Simulation summary

compound & system & theory & remark & quadrupole coupling C_Q of ¹¹⁵In [MHz] \\
\hline
amorphous indium zinc oxide with an atomic In:Zn ratio of 2:1 & In atom (bonded to 5 O; 3.98 Å from the defect) at interstitial H (charge +1; as a hydroxyl; nearest metals In at 2.6 Å, In at 2.6 Å, In at 2.7 Å, Zn at 2.8 Å and Zn at 2.9 Å) & LAK on r2SCAN geometries & such values missed their lab check, which had only other elements; a learned potential made the glass & 311 \\